Calculated properties

Formula  Symmetry  System  Theory  Remark  Result
gaseous InH3(NMe3)  -  name: trihydrido(trimethylamine)indium  ωB97M-V//ωB97X-D3(BJ)  the ion is at best metastable  In 5p weight in the excess-electron MO of the fragmented anion 75 %; In 5s weight in the excess-electron MO of the fragmented anion 12 %; H 1s weight in the excess-electron MO of the fragmented anion 9 %; rms radius of the added electron's orbital after fragmentation of the anion 2.2 angstrom
w-ZnO:Mg with Mg at 50% of cation sites  -  (0001)-oriented film at +3% biaxial strain, single Zn24Mg24O48 special quasirandom structure, lowest unconstrained polarization-switching path found for 48 formula units  r²SCAN  not checked against measurements; its saddle is one of uniform reversal  transition-state energy for polarization switching, relative to the initial polar state 32.5 meV per formula unit
N vacancy complexed with added oxygen near the interface of a Si3N4 film with its Si(001) substrate  -  0.1 Å from interface 1 on the Si side  TASK  one site in one model; the same calculation in HSE06 missed its lab check  defect level (+1/0) above E_V of silicon 0.33 eV
fragmentation of gaseous MoF4Cl2⁺ to MoF3Cl2⁺ and a neutral F atom  -  -  ωB97M-V//ωB97X-D3(BJ)  not checked against measurements  energy of dissociation at 0 K 1.81 eV
amorphous phase of In-Ga-Zn-O with 1:2:1 cation stoichiometry  -  Ga atom (bonded to 4 O; 2.96 Å from the defect) at interstitial H (charge -1; as H on metal; nearest metals Ga at 1.5 Å, Ga at 2.7 Å, In at 2.8 Å, Ga at 3.0 Å and Ga at 3.0 Å)  LAK on r2SCAN geometries  such values missed their lab check; a learned potential made the glass; usually not the lowest form at this charge; includes a lasting rearrangement of the glass  ⁷¹Ga quadrupole coupling C_Q (eQV_zz/h) -25.9 MHz
cleavage of the Si–O bond by H2SO4 in water for the Si(OSiH3)(OH)2-OSiH3 cluster model of SiO2  -  microsolvated by 3 additional H2O, c(preassociated etchant) = 1 mol/L, competing associative path, not the lowest path found  r2SCAN-D4/SMD//B3LYP-D4  this method missed its lab check  activation free energy at 25 °C (largest rise from the reactants or any earlier minimum) 82.4 kJ mol⁻¹
a shorted capacitor of wurtzite Al0.67Sc0.33N (0001) between SrO-ended SrNbO3(001) electrodes  -  8 cation planes thick, ordered alloy with zigzag chains of the rarer cation, cubic perovskite SrNbO3 strained to fit the film, abrupt single-domain model  PBEsol on r2SCAN+rVV10 geometries  not checked against measurements; an electrode reconstructed; carriers spilled into the film in r2SCAN+rVV10, so barriers and fields reflect a pinned band edge, not the interface  normal component of the electric field within the film (negative if directed against the polarisation) -12.4 MV/cm
amorphous MoO3 with 4.1 OH/nm² (model of the native oxide on Mo)  -  HfCl4 adsorbed on a full inhibitor layer of 3-hexyne (bound by hexyne + H* → C6H11*; 2.7 per nm²), less one molecule per cell,, slab cell with a surface area of 1.46 nm²  optB88-vdW//r2SCAN+rVV10  not checked against measurements; one patch of a glass that a learned potential made  energy change on adsorption of the intact molecule (negative if bound) -1.12 eV
gas-phase dissociative ionization e⁻ + Br2 → Br⁺ + Br + 2 e⁻  -  parent molecule: bromine  r2SCAN-D4//ωB97X-D3(BJ)  -  thermochemical reaction threshold ΔE(0 K) 13.80 eV
formation of cyclo[C(CCH)CHCH(O)CHCH]* and H* from cyclo[C(CCH2)CHCH(O)CHCH]* on the Ru(10-11) facet  -  -  RPBE//rev-vdW-DF2  -  transition-state energy relative to the adsorbed reactant 0.42 eV
P4mm BaTiO3(001) slab between two SrO-terminated SrMoO3(001) electrodes held at the same potential  -  17 cation planes thick, ending in TiO2, cubic perovskite SrMoO3 strained to fit the film, abrupt single-domain model, planes counted from the interface that the polarization points away from  r2SCAN+rVV10  not checked against measurements  DOS at the Fermi level in cation layer 13 0.40 per eV per cation; DOS at the Fermi level in cation layer 14 0.0060 per eV per cation; DOS at the Fermi level in cation layer 15 0.50 per eV per cation; DOS at the Fermi level in cation layer 16 0.0055 per eV per cation; DOS at the Fermi level in cation layer 17 0.20 per eV per cation
alpha-MoSi2  I4/mmm  r2SCAN structure  GGA-PBEsol  -  ρ₀λ product along a (constant mean free path approximation) 60.2 ×10⁻¹⁶ Ω m²; ρ₀λ product along c (constant mean free path approximation) 42.7 ×10⁻¹⁶ Ω m²; resistivity scaling figure of merit ρλ (constant-λ approximation, from orientation-averaged σ) 53.0 ×10⁻¹⁶ Ω m²
gaseous MoClBr3  -  name: tribromochloromolybdenum  ωB97M-V//ωB97X-D3(BJ)  -  energy change of the cation on relaxation from the neutral geometry -0.15 eV; energy change of the anion on relaxation from the neutral geometry -0.75 eV
cubic In1 Pd3  Pm-3m  -  PBEsol + Boltzmann transport with electron-phonon scattering  the same calculation in r2SCAN missed its lab check  phonon contribution to the electrical resistivity at 295 K 10.4 micro-ohm cm; electron mean free path at 295 K, ρλ/ρ_ph 9.15 nm
elementary step CH3N(CH)CH3* + * → CH3N(CH)CH2* + H* on Cu(111)  -  -  optB88-vdW//rev-vdW-DF2  the same calculation in rev-vdW-DF2 missed its lab check  transition-state energy relative to the adsorbed reactant 1.09 eV
elementary step *Si(CH3)2(OC(CH3)(CHC(CH3)(O))) → *Si(CH3)(OC(CH3)(CHC(CH3)(O))) + *CH3 over Co(0001)  -  -  rev-vdW-DF2  not checked against measurements  ΔE_rxn (species adsorbed separately) -0.27 eV